Computed values

At the r2SCAN+D3(BJ) level, a Re dopant on a Sn site in Sr2PbO4-type cadmium stannate (substituted fraction x = 1/4) shows a net spin magnetisation per cell of 2.938 μ_B.
At the DFT-HSE06 level, a Bi dopant on a Mo site (site 4 of 4) in Mo₂S₃Te [Pmm2] (substituted fraction x = 1/8) (remark: doubtful) shows a net spin magnetisation per cell of 0.500 μ_B and a highest spin magnetic moment among all atomic sites of 0.465 μ_B.
According to MVS, a neutral Na vacancy defect (site 2 of 2) in potassium sodium scandium bromide KNa₂ScBr₆ [R3] (cell size N_atoms = 40) has a net spin magnetisation per cell of 0.996 μ_B and a highest spin magnetic moment among all atomic sites of 0.097 μ_B.
According to TASK, a neutral N vacancy defect (next to 1 B) in Ga₂BN₃ [Imm2] (cell size N_atoms = 30) has a net spin magnetisation per cell of 1 μ_B and a highest spin magnetic moment among all atomic sites of 0.258 μ_B.
According to DFT-PBEsol, a neutral Lu vacancy defect in lutetium phosphate [I4₁/a] (cell size N_atoms = 24) has a net spin magnetisation per cell of 3 μ_B and a highest spin magnetic moment among all atomic sites of 0.292 μ_B.
According to DFT-PBEsol, a neutral K vacancy defect (20-fold site) in glaserite-type V₂YbK₃O₈ (cell size N_atoms = 28) (remark: 4f levels left out; 4f moments left out) has a net spin magnetisation per cell of 3 μ_B.
At the DFT-r2SCAN level, a neutral Cd vacancy defect in magnesium cadmium zinc selenide Mg₂CdZnSe₄ [P3m1] (cell size N_atoms = 32) (remark: doubtful) shows a net spin magnetisation per cell of 0.305 μ_B and a highest spin magnetic moment among all atomic sites of 0.102 μ_B.
According to r2SCAN+rVV10, a Se dopant on an I site (site 1 of 2) in S₄O₁₅I₂ [P1] (16.7% Se doping) has a net spin magnetisation per cell of 1 μ_B.
According to vdW-DF-C09, a neutral Li interstitial in HfVBr6 [P-31m] (24-atom cell) has a net spin magnetisation per cell of 8 μ_B and a highest spin magnetic moment among all atomic sites of 2.387 μ_B.
According to SCAN+rVV10, a Cd dopant on a Li site in lithium strontium tantalum oxide LiSr₃TaO₆ [R-3c] (substituted fraction x = 1/4) has a net spin magnetisation per cell of 1 μ_B and a highest spin magnetic moment among all atomic sites of 0.262 μ_B.
According to DFT-r2SCAN, a La dopant on a Zr site (4-fold site) in Zr₃GeO₈ [I-42m] (substituted fraction x = 1/6) has a net spin magnetisation per cell of 1 μ_B and a highest spin magnetic moment among all atomic sites of 0.120 μ_B.
According to DFT-r2SCAN, a W dopant on a Zn site in orthorhombic zinc germanium nitride (substituted fraction x = 1/8) (remark: doubtful: the moment doesn't fit the electron count, so bands are partly filled on this k-mesh) has a net spin magnetisation per cell of 1.769 μ_B and a highest spin magnetic moment among all atomic sites of 1.008 μ_B.